YRu2GeSi (space group I4mm, #107), (100) facet, thickness t = 8.3 Å; HSE06; density of states within about 0.2 eV of the Fermi level: 0.491 states/eV per atom
Mn6Ge2P (space group P-62m, #189), (10-10) facet, thickness t = 16.4 Å; PBEsol; density of states within about 0.2 eV of the Fermi level: 0.911 states/eV per atom; spin polarisation near the Fermi level: 28.24 %; largest spin moment on one atom: 2.838 μB
ZrTiN (space group C2/m, #12), (001) facet, thickness t = 4.9 Å; r2SCAN+SOC (remark: doubtful: the average over energy may be far from the value at the Fermi level itself, and can even change the other way); density of states within about 0.2 eV of the Fermi level: 0.999 states/eV per atom
MgAuZn2 (space group I4/mmm, #139), (100) facet, thickness t = 10.1 Å; r²SCAN; density of states within about 0.2 eV of the Fermi level: 0.320 states/eV per atom
TaNbCo (space group Fmmm, #69); PBEsol; density of states within about 0.2 eV of the Fermi level: 0.859 states/eV per atom; shear modulus (Hill average): 77.52 GPa; Young's modulus (Hill average): 208.9 GPa; Poisson's ratio (Hill average): 0.347; longitudinal speed of sound in a polycrystal: 5.209 km/s; transverse speed of sound in a polycrystal: 2.518 km/s
Mg3Zn2In (space group P4/mmm, #123), (110) facet, thickness t = 9.2 Å; MS-B86bl (remark: doubtful); density of states within about 0.2 eV of the Fermi level: 0.472 states/eV per atom
Rh8Pt, (110) film, about 11 Å thick ({100} on the underlying cubic axes), with Au for the outermost Rh; optB88-vdW; density of states within about 0.2 eV of the Fermi level: 1.178 states/eV per atom
Ti4TaAl5 (space group P4/mmm, #123); MS-PBEl; density of states within about 0.2 eV of the Fermi level: 0.731 states/eV per atom
ZrS, (100) film, about 9 Å thick, with Te for the outermost S; AM05; density of states within about 0.2 eV of the Fermi level: 0.756 states/eV per atom
D022 NbAl3; vdW-DF-cx; density of states within about 0.2 eV of the Fermi level: 0.156 states/eV per atom; mean Fermi velocity: 2.879 10⁵ m/s
Ir5Pt (space group P4/mmm); PBEsol; density of states within about 0.2 eV of the Fermi level: 1.002 states/eV per atom; shear modulus (Hill average): 199.9 GPa; Young's modulus (Hill average): 507.5 GPa; elastic constant C11: 666.4 GPa; elastic constant C12: 185.7 GPa; elastic constant C13: 256.3 GPa
Co2AgCu (space group R-3m, #166), (11-20) facet, thickness t = 3.9 Å; PBEsol; density of states within about 0.2 eV of the Fermi level: 1.039 states/eV per atom; spin polarisation near the Fermi level: -70.19 %; largest spin moment on one atom: 1.904 μB
Y2Pd2Cu3 (space group C2/m), (100) surface, 13.3 Å film; LDA; density of states within about 0.2 eV of the Fermi level: 0.516 states/eV per atom
Mg2PtPd3 (space group Cmmm, #65), (100) facet, thickness t = 6.0 Å; HSE06; density of states within about 0.2 eV of the Fermi level: 0.329 states/eV per atom
Ti2Au3 (space group P4/nmm); r²SCAN; density of states within about 0.2 eV of the Fermi level: 0.456 states/eV per atom; spin polarisation near the Fermi level: 17.86 %; largest spin moment on one atom: 0.447 μB
Th2Ge, (101) thin film, slab thickness of about 12 Å; r²SCAN; density of states within about 0.2 eV of the Fermi level: 0.931 states/eV per atom